formula, symmetry, case, theory, remark, result
SiH₂F(GeH₃) + H₂O₂ → SiH₂F(OGeH₃) + H₂O (in water), -, "solutes in molecular (undissociated) form, 1 M in pure water, implicit solvation only", LC-ωPBE-D3(BJ)/SMD//B3LYP-D4, checked against only a few measurements, ΔG_rxn at 25 °C -457.7 kJ/mol
the reaction H2O* → OH* + H* on Mo(110) precovered with 6.2 Br per nm², -, 1.12 nm² cell, harmonic transition-state theory on optB88-vdW//rev-vdW-DF2, the same calculation in rev-vdW-DF2 missed its lab check on clean surfaces' barriers, "decadic logarithm of the forward rate coefficient in s⁻¹ at 200 °C 7.6; decadic logarithm of the forward rate coefficient in s⁻¹ at 300 °C 8.5; decadic logarithm of the forward rate coefficient in s⁻¹ at 400 °C 9.1; log10 of the site-normalized backward rate constant in s⁻¹ at unit coverages, 300 °C -1.5"
isolated neutral Si–Tc atom pair, -, "ΔE = E_pair − ΣE_atom, lowest electronic state identified", scalar-relativistic CCSD(T), not checked against measurements, energy relative to the separated atoms at R = 0.5 Å 1142.3 eV; energy relative to the separated atoms at R = 0.6 Å 648.8 eV; energy relative to the separated atoms at R = 0.7 Å 397.9 eV; energy relative to the separated atoms at R = 0.8 Å 252.6 eV; energy relative to the separated atoms at R = 0.9 Å 160.9 eV; energy relative to the separated atoms at R = 1 Å 101.1 eV
Si₂Ta, P6₂22, "migration of a lattice Si atom into a neighboring V_Si site, d = 2.62 Å, Δ(x, y, z) = (0.32, 0.63, 0) in fractional coordinates", PBEsol + a wind-force scattering model, the same calculation in r2SCAN missed its lab check; the calculated sign isn't robust; its sign is often wrong in transition metals, "K (= Z*w·ρ, j ∥ jump direction, negative along the electron flow) 14 μΩ cm"
otherwise hydrogen-covered 4H-SiC(0001), -, "reaction SiCl2(g) + CH3* → CH2(SiHCl2)* (insertion in a surface bond) at a surface Si atom, with an H-terminated Si neighbour, 0.98 nm² supercell", HSE06-D3(BJ)//r2SCAN+rVV10, not checked against measurements, "precursor-state adsorption energy before reaction (negative = bound) -0.56 eV; reaction energy with the separated reactants as the zero of energy, to the product -1.73 eV"
AlIr, Pm-3m, "Cl bound to the Al vacancy, Cl with 8 Ir and 6 Al neighbors", r2SCAN, "the real crystal is probably full of vacancies, unlike this ideal one", partial charge on chlorine from Bader analysis -0.50 e; chlorine atomic volume V from Bader partitioning 13.9 Å³
reaction Co(CO)₄(g) + 4 SiH₃Cl(g) → CoSi₂(s) + 2 SiCl₂(g) + 4 CO(g) + 6 H₂(g), -, -, ωB97M(2) with measured sublimation enthalpies and rev-vdW-DF2's formation energy of the solid, the same calculation in ωB97M-V missed its lab check, ΔH(298 K) of reaction 4.09 eV
InGaZnO4, P2/m, "Pt on Ga's site, Ga and Zn ordered in rows, charge -1, atom: O with 1 Ga at 1.81 Å, 2 Zn at 1.98 to 2.23 Å and 1 Pt at 2.03 Å, 2.0 Å from the defect", r2SCAN ΔSCF, such values missed their lab check, ΔEB(O 1s) relative to the same site in the perfect lattice -0.62 eV; O 1s core-level shift with respect to the site-averaged pristine bulk value -0.35 eV; initial-state contribution to the O 1s core-level shift relative to the same site in the perfect crystal -0.41 eV; final-state contribution to the O 1s core-level shift relative to the same site in the perfect crystal -0.21 eV
"(2×2)-O/Ru(0001) (0.25 ML, hcp hollow)", -, "Sn atom (in C6H18N3Sn; bonded to 3 N, and to 2 Ru of the surface) of reacted Sn(NMe2)4 (split into C6H18N3Sn (on Ru) and C2H6N (on Ru)), adsorbed at a surface density of 0.99 × 10¹⁴ per cm²", RPBE ΔSCF on r2SCAN+rVV10 geometries, not checked against measurements; other products may be lower, "core-level Sn 3d5/2 binding-energy shift (relative to Sn bonded to 4 N in gaseous Sn(NMe2)4, after adding the adsorbate-free surface's work function) -0.81 eV"
the gas-phase reaction AlCl2(OSiH3) → AlCl(OSiH3) + Cl, -, -, ωB97M-V//PBE0-D3(BJ), not checked against measurements, "bond dissociation enthalpy (BDE) at 298 K 495.5 kJ/mol; ΔG (298 K, 1 bar) 452 kJ/mol; ΔG (500 K, 1 bar) 423 kJ/mol; ΔG (700 K, 1 bar) 393 kJ/mol"
single adatom of Ru on W(110) with one quarter of its top-layer sites taken by Ir, -, -, r2SCAN+rVV10, the added element's arrangement is assumed, "d(ad–W), shortest, most stable site 2.36 Å; elevation above the unadsorbed surface's outermost atom at the energetically lowest site 1.78 Å; QTAIM (Bader) charge at the minimum-energy site -0.45 e; abs(ms) of the adatom from Hirshfeld partitioning, lowest-energy adsorption site 0.00 μB"
a-Al₂O₃ with a surface OH coverage of 7.2 per nm², -, "reaction O-H* + MoCl5 → O-MoCl4* + HCl at a full inhibitor layer of ethanethiol (bound by EtSH + OH* → C2H5S* + H2O; 4.5 per nm²), A = 1.11 nm² per cell", optB88-vdW//r2SCAN+rVV10, not checked against measurements; an unconfirmed saddle; one patch of a glass that a learned potential made; the slab has a lower form, "transition-state level, with the zero of energy at the separated reactants 0.93 eV; ETS − EIS, with the adsorbed state as initial state (IS) 2.20 eV; ΔE‡ shift of the TS level by the inhibitor (inhibited − uninhibited, best site on each) 2.16 eV"